Crystal  Symmetry  Case  Theory  Remark  Result
CuZr$_5$Sb$_3$  No. 193  point defect Li$_\text{Cu}$, substitution level 1/4  DFT-HSE06  -  density of states within about 0.4 eV of the Fermi level 0.468 states/eV per atom
La2MoO5  I4/m  Nb substituting for Mo, 1 in 4  DFT-PBEsol  doubtful: the cell isn't fully relaxed  density of states within about 0.4 eV of the Fermi level 0.262 states/eV per atom; spin polarisation near the Fermi level -15.97 %; net spin moment of the cell 1.019 μB; largest spin moment on one atom 0.226 μB
Zn$_4$InMgCa  No. 119  -  SCAN  -  density of states within about 0.4 eV of the Fermi level 0.334 states/eV per atom
AlPd  No. 62  -  BEEF-vdW  -  density of states within about 0.4 eV of the Fermi level 0.410 states/eV per atom